DFT results

| crystal | symmetry | theory | result |
|---|---|---|---|
| (131) orthorhombic NaHgIn4 surface | Cmmm | r²SCAN | surface energy 0.35 J/m² |
| pyrochlore Y2Ge2O7 | Fd-3m | an optimally tuned hybrid (PBE-based, with a spin-orbit correction) | calculated excess of the least direct gap over the band gap, by the optimally tuned hybrid 0.10 eV |